Computed values

r²SCAN predicts that Pt at the Σ13 (431)[-111] symmetric tilt grain boundary in bcc Mo (substituting for Mo 1.7 Å from the boundary plane, one solute atom per 1.01 nm²) (remark: this method missed its lab check) has a segregation energy relative to a substitutional site in bulk Mo (negative = favorable segregation) of -0.67 eV. harmonic transition-state theory on optB88-vdW//rev-vdW-DF2 predicts that adsorbed Ru(CO)5 splitting into adsorbed Ru(CO)4 and adsorbed CO on the Al-terminated (100) facet of RuAl, precovered with 6.2 CH3 nm⁻² (1.61 nm² cell) (remark: the same calculation in rev-vdW-DF2 missed its lab check on clean surfaces' barriers; may be too fast, as any rise to the separated fragments isn't counted) has a log10 k_fwd (s⁻¹) at 200 °C of 1.7, a log10 k_fwd (s⁻¹) at 300 °C of 3.7, a log10 k_fwd (s⁻¹) at 400 °C of 5.0 and a log10 of the reactive sticking coefficient at 300 °C, neglecting site blocking by the layer of -9.8. r²SCAN+rVV10 gives the reaction Ge-Ge + H2S → Ge-SH + H-Ge of one molecule with one Ge-Ge bond in GeSe glass (at one 2.5 Å bond picked for a low product and as typical, with the attacked Ge bonded to 3 Se and 1 Ge, and the leaving Ge to 4 Ge at angles of 82°, 107° and 112° to the bond, at the transition state) (remark: a learned potential made the glass) a Bader atomic charge Q of the attacked germanium centre of 1.00 e, an AIM charge on the departing germanium atom of 0.00 e, a Bader charge on the S atom of the molecule of -0.15 e and a net Bader charge on the transferring H of 0.08 e. HSE06 on r²SCAN geometries predicts that a Ga atom (neighbours O at 1.79, 1.85, 1.86 and 1.96 Å; nearest metal Ga at 2.90 Å; 1.8 Å from the defect) at an O vacancy (charge +2; the missing O was bonded to 3 Ga; nearest metals Ga at 1.8 Å, Ga at 2.0 Å, Ga at 2.3 Å, Ga at 2.5 Å and Ga at 3.2 Å) in amorphous In-Ga oxide (In:Ga = 1:5) (remark: such values missed their lab check; a learned potential made the glass; includes a lasting rearrangement of the glass) has a ⁷¹Ga quadrupole coupling constant (C_Q) of -25.5 MHz and an electric field gradient asymmetry parameter of 0.63. r²SCAN-D4//ωB97X-D3(BJ) predicts that the product complex of the gas-phase abstraction Nb(CH3O)5 + OH → Nb(CH3O)4(HCHO) + H2O (doublet) (remark: not checked against measurements) has an enthalpy change from the free reactants at 298 K of -160.5 kJ mol⁻¹. HSE06 gives a Si vacancy with added 3 H near the interface of HfO2/SiO2 on Si(001) (3.0 Å into the Si from interface 1, the upper (001) face of Si against SiO2) (remark: one site in one model; this method missed its lab check) a (+1/0) charge transition level above the Si VBM of 0.22 eV and a (0/-1) charge transition level above the Si VBM of 0.93 eV. RPBE//r²SCAN+rVV10 predicts that the ligand transfer F* + SiCl4 → Cl* + SiFCl3, which hands Cl to a top Sc atom (originally bonded to 6 F) on ScF3 (100) facet at its site of sixfold coordination (1.62 nm² cell) (remark: r2SCAN+rVV10 missed its lab check on barriers) has an E_a from the adsorbed state of 0.92 eV, a ΔE_TS (relative to the separated reactants) of 1.17 eV and a reverse reaction barrier with the products still adsorbed of 1.17 eV. HSE06 gives Sb incorporated on the Si sublattice (Sb_Si) in ZrSiO4 (zirconium silicate) [I4_1/amd, No. 141] (remark: this charge state isn't settled) a nearest-neighbour Sb–O distance, charge state +1 of 1.82 Å, an off-centre displacement of the Sb atom at charge +1 of 0.00 Å, a nearest-neighbour Sb–O distance, charge state -1 of 1.98 Å, an off-centre displacement of the Sb atom at charge -1 of 0.52 Å, a nearest-neighbour Sb–O distance, charge state -3 of 1.98 Å and an off-centre displacement of the Sb atom at charge -3 of 0.68 Å. RPBE//rev-vdW-DF2 gives Cu(CH3N(CH3)CH2C(CH3)O)* → Cu* + CH3N(CH3)CH2C(CH3)O* on the Al/Cu-terminated θ-CuAl2(101) surface (remark: this method puts whole depositions too far uphill) a reaction energy for separately adsorbed reactants and products of -0.25 eV. rev-vdW-DF2 predicts that the band of the rock of CH3 bonded to Si (mixed with the Si-C stretch of CH3 bonded to Si; the 3rd highest in wavenumber of 3 such; one mode per cell) at the reacting site before the step O-H* + HfCl4 → O-HfCl3* + HCl on α-cristobalite SiO2(101) with 2.4 trimethylsilyl-capped oxygen atoms and 2.4 OH groups per nm² (1.6 nm² cell) (remark: such values missed their lab check in r2SCAN+rVV10; one of several forms of this termination) has a harm. freq. of 683 cm⁻¹. PBEsol ΔSCF on r²SCAN+rVV10 geometries gives a Si atom (bonded to 4 Br, and to 2 O of the surface) of intact adsorbed SiBr4 on monoclinic HfO2(-111) hydroxylated to 2.3 bridged and 2.3 terminal OH groups/nm² (coverage 0.76 per nm²) (remark: its lab check passed, but had no case like this; partly dissociated, with a bond stretched by over 18%; at best metastable, as a reacted form is lower) a Si 2p3/2 binding energy (referenced to the vacuum level of the adsorbate-free surface, calibrated to one measured line) of 107.61 eV. r²SCAN predicts that Ni diffusion along the (10-12)[1-210] symmetric tilt grain boundary in hcp Ru (remark: this method missed its lab check) has a ΔE for moving the solute from its most stable bulk Ru site to the segregation site (negative = downhill) of -0.56 eV. rev-vdW-DF2 predicts that SnSSe (S/Sn/Se, bottom to top) atop monolayer ZrS2, AbC BaC stacking (sites lettered from the bottom, anions in capitals, strained to a common lattice) (remark: not checked against measurements; sensitive to the choice of valence shells) has an E − E(AbC AcB) of 10.79 meV per unit cell and a spacing of the atomic planes bounding the van der Waals gap of 2.994 Å. r²SCAN predicts that rutile GeO2 (P42/mnm) doped with H on 3.12% of the O sites (2.2×10²¹ cm⁻³) (periodic array of neutral dopants, at the undoped r2SCAN lattice, no spin-orbit coupling) (remark: not checked against measurements; its carriers are neither clearly free nor bound) has an energy shift of the top of the valence band on doping, with the cores of the host atoms lined up of -0.099 eV, a valence-band-edge spectral weight after doping of 94 %, a projection of the VBM state onto H of 0.0 %, an E_C(doped) − E_C(undoped) with the host cores aligned of 0.346 eV, a spectral weight retained by the conduction band edge of 92 % and a H character at the bottom of the conduction band of 2.3 %. RPBE//r²SCAN+rVV10 gives the reaction SnH2* → SnH* + H* (decomposition of an adsorbed fragment; the group's H moves to a surface Ge atom that is bonded to its site) bridging neighbouring atoms of two dimers in one row (Ge and Ge) on otherwise bare Ge(001)-(2×1) (2.56 nm² cell) (remark: not checked against measurements; a state with two lone dangling bonds may have a lower, spin-polarized form; the surface rearranged as it relaxed) a Δ_rE of -0.67 eV. B3LYP-D4/C-PCM gives the second transition state for aqueous HF2⁻ cleaving the Si-Si bond of the Si model cluster SiF3-Si(OH)3 (3 further explicit waters, etchant at 1 mol/L, associative path; at this point: Si-F forms and H transfer) an interatomic distance r(Si-Si) for the bond to the departing group of 2.345 Å, an absolute value of the imaginary frequency of 133 cm⁻¹, a forming Si–F bond distance of 2.391 Å and an attack angle relative to the bond to the leaving group of 79 °. r²SCAN predicts that an O atom (bonded to 2 In and 2 Zn; to 2 In and 1 Zn without the defect; 3.15 Å from the defect) at an O vacancy with one H 4.3 Å away (charge -1; as H on metal; the missing O was bonded to 2 In and 2 Zn; the metals nearest to the vacant site are In at 1.7 Å, Zn at 1.9 Å, Zn at 2.0 Å, Zn at 2.6 Å and Zn at 3.3 Å) in In-Ga-Zn oxide (amorphous, 1:1:2 metal atomic ratio) (remark: such values missed their lab check; a learned potential made the glass; it may ionize in a larger cell; metals trap two of the electrons, and in HSE06 such forms are almost never as stable as charge +1; includes a lasting rearrangement of the glass) has a ¹⁷O quadrupole coupling C_Q (eQV_zz/h) of -3.17 MHz and an electric field gradient asymmetry parameter of 0.68. r²SCAN+rVV10 predicts that the band of the antisymmetric N-C stretch of CH3 bonded to N (one mode per cell) at the reacting site after the step SiMe3(NMe2) → SiMe3* + NMe2* on clean Al(111) surface (1.1 nm² cell) (remark: the product may have lower forms) has a mean length of the bonds involved in the stretch of 1.448 Å and a Cartesian spring constant between the bonded atoms along the internuclear axis of 20.3 eV/Å². r²SCAN predicts that a V_N carrying 2 extra H atoms near the Al2O3/GaN(0001) heterointerface (4.1 Å into the GaN from interface 1, the Ga face, (0001), of GaN against Al2O3) (remark: one site in one model; not checked against measurements) has a reaction energy ΔE of passivation by atom exchange with H2 molecules, for a Fermi level in the middle of the GaN band gap (ΔE < 0 if exothermic) of 0.08 eV. rev-vdW-DF2 gives the reaction HfH(NH2)CpCl2* → HfH(NH2)Cl2* + (Cp)* on Hf/N-terminated HfN(100) (remark: this method missed its lab check) an energy barrier for the surface reaction from the adsorbed initial state of 0.85 eV. r²SCAN on HSE06 geometries gives Ca incorporated on the Y sublattice paired with N incorporated on the O sublattice (Ca_Y–N_O) in cubic yttrium oxide [Ia-3, No. 206] (charge +1, spin 1/2, on the Y site with 6 O at a mean 2.28 Å, about C1 symmetry, nucleus: Y with 6 O at 2.24 to 2.35 Å, 5.01 Å from the atom with the most spin) (remark: the isotropic part lacks core polarization) an isotropic hyperfine constant a of yttrium-89 of -2.05 MHz and an A_dip(⁸⁹Y) (A∥ = A_iso + 2A_dip) of -0.21 MHz. HSE06 on r²SCAN geometries gives an O atom (bonded to 4 In; 3.33 Å from the defect) at interstitial H (charge +1; as a hydroxyl; nearest metals In at 2.7 Å, In at 2.7 Å, In at 2.9 Å, Zn at 3.1 Å and In at 3.1 Å) in In-Ga-Zn oxide (amorphous, 10:1:1 metal atomic ratio) (remark: such values missed their lab check; a learned potential made the glass) a ¹⁷O quadrupole coupling C_Q (eQV_zz/h) of -1.66 MHz. RPBE//r²SCAN+rVV10 gives the reaction O-H* + O-Hf(NMe2)3* → (O)2Hf(NMe2)2* + HNMe2 (later ligand exchange; following O-H* + Hf(NMe2)4 → O-Hf(NMe2)3* + HNMe2; the grafted Hf is bonded to one O and one OH of the surface) on amorphous Ta2O5 with a surface OH concentration of 4.7 per nm² (1.27 nm² cell) (remark: r2SCAN+rVV10 missed its lab check on barriers; one patch of a glass that a learned potential made; the starting surface has a lower form) a kinetic barrier, largest minimum-to-TS energy rise of 1.08 eV and a reverse activation barrier measured from the adsorbed final state of 1.32 eV. rev-vdW-DF2 on r²SCAN+rVV10 geometries gives one Ar atom in Ga2O3 glass (at one cell's lowest site, centred 2.38 Å from the nearest atom of the undisturbed glass, closest contact Ar to O 2.64 Å) (remark: not checked against measurements; a learned potential made the glass) a solution energy E_sol (gas-phase reference, negative = bound) of 0.94 eV.